crystal; symmetry; system; theory; remark; lowest eigenvalue of the elastic dipole tensor in charge state +1, with the Fermi level at the VBM (positive for lattice expansion) [eV]; intermediate principal double-force moment of the defect (elastic dipole, positive = expansive), charge +1, Fermi level at the top of the valence band [eV]; largest eigenvalue of the defect force-dipole tensor at charge +1, with the Fermi level at the valence band edge (positive when the defect expands the lattice) [eV]
wurtzite AlN; P63mc; Si on N's site, in its lowest form at each charge; r2SCAN meta-GGA; not checked against measurements; 17.0; 22.6; 25.7